DFT results

TiPt2Ni intermetallic (space group I-4m2, tetragonal) / LDA / density of states within about 0.2 eV of the Fermi level: 0.728 states/eV per atom / mean Fermi velocity: 2.519 10⁵ m/s
BaCaScNbO6 (space group F-43m) / r2SCAN / formation energy: -3.34 eV per atom
Zr3Ru intermetallic (space group Immm, orthorhombic) / PBEsol (remark: without LO-TO splitting) / highest zone-center phonon frequency: 227 cm⁻¹
AsCdScSe (space group R3m, rhombohedral) / r2SCAN / static dielectric constant: 11.3
Hg3MgSe2Te2 (space group Cmm2, orthorhombic) / GAM (remark: without LO-TO splitting) / highest zone-center phonon frequency: 248 cm⁻¹
PdRh2Zn intermetallic (space group I-4m2, tetragonal) / PBEsol / volume: 13.6 Å³ per atom
AsBi3Nb3Ta (space group Pmm2, orthorhombic) / PET-OMat-S (machine-learned potential) / shear modulus (Hill average): 50.53 GPa / Young's modulus (Hill average): 132.7 GPa / Poisson's ratio (Hill average): 0.313 / longitudinal speed of sound in a polycrystal: 4.124 km/s / transverse speed of sound in a polycrystal: 2.151 km/s / elastic Debye temperature: 255.4 K
Co2FeZn (space group P4/mmm) / TM / volume: 11.2 Å³ per atom
copper nickel tin oxide Cu2NiSnO4 (space group P2/m, monoclinic) / revPBE0 / net magnetic moment: 0.25 μB per atom
MgHfGa2 intermetallic (space group P4/mmm, tetragonal) / PBEsol / resistivity times mean free path, ρλ (mean over directions): 12.82 10⁻¹⁶ Ω m² / resistivity times mean free path, ρλ (in the basal plane): 12.96 10⁻¹⁶ Ω m² / resistivity times mean free path, ρλ (along c): 12.57 10⁻¹⁶ Ω m² / Poisson's ratio (Hill average): 0.233 / longitudinal speed of sound in a polycrystal: 4.617 km/s / transverse speed of sound in a polycrystal: 2.723 km/s
Al5As3Bi2 (space group R3m, rhombohedral) / PBEsol (remark: without LO-TO splitting) / highest zone-center phonon frequency: 350 cm⁻¹
IrPt3Sn8 intermetallic (space group Pm-3m, cubic) / MACE-MPA-0 (machine-learned potential) / bulk modulus: 86 GPa
yttrium zirconium nitride Y2ZrN3 (space group P-3m1, trigonal), under an applied pressure of 4 GPa / PBEsol+SOC / density of states within about 0.2 eV of the Fermi level: 0.190 states/eV per atom
barium niobium copper arsenide BaNbCuAs2 (space group I-4m2, tetragonal) / MACE-MPA-0 (machine-learned potential) / lowest optical phonon at the zone centre (negative if imaginary): 68.10 cm⁻¹
NbCoGa2 intermetallic (space group P4/mmm, tetragonal), under uniaxial strain of -3% in the [100] direction / r2SCAN / volume: 13.8 Å³ per atom
O12Sc6Te (space group R-3, rhombohedral) / r2SCAN / formation energy: -3.34 eV per atom
zirconium aluminum carbide ZrAlC2 (space group P4/mmm, tetragonal) / SevenNet-0 (machine-learned potential) / shear modulus (Hill average): 108.5 GPa / Young's modulus (Hill average): 273.2 GPa / elastic constant C11: 335.1 GPa / elastic constant C12: 91.07 GPa / elastic constant C13: 124.4 GPa / elastic constant C33: 358.8 GPa
barium calcium lanthanum antimonide Ba2CaLaSb2 (space group P-4m2, tetragonal), lattice fixed to that of Ba2CaScSb2 / r2SCAN / lowest optical phonon at the zone centre (negative if imaginary): -25.69 cm⁻¹
Cd2SrAs2 (space group P-3m1) / r2SCAN / volume: 26.0 Å³ per atom
PdCu4As (space group F-43m) / SCAN / volume: 12.9 Å³ per atom
zinc-blende cadmium monosulfide (space group F-43m, cubic) / SCAN0 / computed smallest direct gap: 2.983 eV [lab value: band gap = 2.5 eV (cubic, 298 K)]
Ti2GaN (space group R-3m) / PBEsol+DMFT / largest lasting moment of a d shell in the paramagnet: 0.101 μB / largest instantaneous moment of a d shell: 1.549 μB / mass enhancement of the quasiparticles: 1.195
SrZn2Bi2 intermetallic (space group P-3m1, trigonal) / PBEsol / volume: 28.4 Å³ per atom
gold cadmium indium selenide AuCd2InSe4 (space group Cm, monoclinic) / HISS / mean electron effective mass: 0.11 electron masses
BaN2Se2Sr4 (space group C2/m, monoclinic) / r2SCAN+D3(BJ) (remark: without LO-TO splitting) / highest zone-center phonon frequency: 390 cm⁻¹
silver magnesium tin chloride Ag2MgSnCl6 (space group R3, rhombohedral) / PBE0 / elastic constant C33: 44.17 GPa / elastic constant C44: 9.85 GPa / Poisson's ratio (Hill average): 0.388 / longitudinal speed of sound in a polycrystal: 3.628 km/s / transverse speed of sound in a polycrystal: 1.550 km/s / elastic Debye temperature: 178.2 K
BaPb2S3 (space group P-3m1) / PET-OMat-S (machine-learned potential) / shear modulus (Hill average): 25.99 GPa / Young's modulus (Hill average): 65.84 GPa / elastic constant C11: 79.68 GPa / elastic constant C12: 26.71 GPa / elastic constant C13: 35.47 GPa / elastic constant C33: 68.66 GPa
TiAu5 intermetallic (space group Cmmm, orthorhombic), under an applied pressure of 20 GPa / HSE06 / lowest optical phonon at the zone centre (negative if imaginary): 74.95 cm⁻¹
AlBiInSb (space group Pmm2, orthorhombic), biaxially strained by -2.4% in the (010) plane / LDA / volume: 31.7 Å³ per atom
S3Sn2TaTe3 (space group P3m1, trigonal) / rVV10 / formation energy: -0.34 eV per atom
MoNa2O2Se2 (space group C2/c, monoclinic) / r2SCAN / volume: 22.9 Å³ per atom
Rb2YScSe4 (space group P2/m) / GW (G₀W₀@PBEsol) / computed smallest direct gap: 3.033 eV